Computed values

At the the study of a defect (r²SCAN, against HSE06's band edges) level, a zinc dopant on a gallium site (Zn_Ga) in CuBe2GaTe4 (I-4) shows a defect formation energy E_f (E_F at midgap, most favorable chemical potentials) of -0.13 eV.

At the the study of a defect (r²SCAN, against HSE06's band edges) level, interstitial carbon (C_i) in Ga2SiSe (I-42d) shows a defect formation energy E_f (E_F at midgap, most favorable chemical potentials) of 4.09 eV and an energy to form the interstitial from its elemental reservoir at a mid-gap Fermi level of 3.49 eV.

According to the study of a defect (r²SCAN+rVV10, against HSE06's band edges), interstitial hydrogen (H_i) in MgHg2CdTe4 (I-42m) has a defect formation energy E_f (E_F at midgap, most favorable chemical potentials) of 1.43 eV.

According to the study of a defect (r²SCAN, against HSE06's band edges), interstitial Cl in Zn2SiO4 (I-42d) has a defect formation energy E_f (E_F at midgap, most favorable chemical potentials) of 4.78 eV and an energy to form the interstitial from its elemental reservoir at a mid-gap Fermi level of 3.58 eV.

At the the study of a defect (r²SCAN, against HSE06's band edges) level, interstitial cobalt (Co_i) in 2H-silicon carbide shows a defect formation energy E_f (E_F at midgap, most favorable chemical potentials) of 5.16 eV and an energy to form the interstitial from its elemental reservoir at a mid-gap Fermi level of 4.79 eV.

At the the study of a defect (r²SCAN, against HSE06's band edges, with one trapped carrier's self-interaction removed) level, a magnesium dopant on a gallium site (Mg_Ga) in GaAl3N4 (Pm) shows a defect formation energy E_f (E_F at midgap, most favorable chemical potentials) of 0.57 eV.

At the the study of a defect (r²SCAN, against HSE06's band edges) level, a palladium dopant on an aluminum site (Pd_Al) in Na3Ca3AlP4 (P63mc) shows a defect formation energy E_f (E_F at midgap, most favorable chemical potentials) of 1.61 eV.

According to the study of a defect (r²SCAN, against HSE06's band edges), interstitial hydrogen (H_i) in Sm3Cu3Sb4 (I-43d) has a defect formation energy E_f (E_F at midgap, most favorable chemical potentials) of 1.38 eV.